{"formula": "Ag3In(PO4)2", "sg": "C2/m", "case": "(11-2) surface", "xc": "r2SCAN", "surface energy [J/m²]": 0.6}
{"formula": "GeAs4Te7", "sg": "P-3m1", "xc": "r2SCAN+D4", "net magnetic moment [μB per atom]": 0.0}
{"formula": "KAg", "sg": "R-3m", "xc": "r2SCAN+rVV10", "density [g/cm³]": 3.00, "energy above competing phases [meV/atom]": 98, "cohesive energy [eV/atom]": 1.94, "states at Fermi level [per eV per atom]": 0.34}
{"formula": "Ta3Y2Ge4", "sg": "P2_1/c", "xc": "r2SCAN", "formation energy [eV per atom]": -0.7}
{"formula": "Cd4TeS3", "sg": "R3m", "xc": "HSE06", "calculated least direct gap [eV]": 0.67, "calculated band gap with spin-orbit coupling [eV]": 0.36}
{"formula": "SnTi4N2", "sg": "Cmcm", "xc": "r2SCAN", "net magnetic moment [μB per atom]": 0.0}
{"formula": "HfBa12Na15As16", "sg": "P1", "xc": "r2SCAN+rVV10", "volume [Å³ per atom]": 28}
{"formula": "Y3Sb2Te", "sg": "I4/mmm", "case": "face: (1 1 0)", "xc": "r2SCAN", "surface energy of the lowest termination of (110) [J/m²]": 0.54, "work function of the lowest termination of (110) [eV]": 3.29}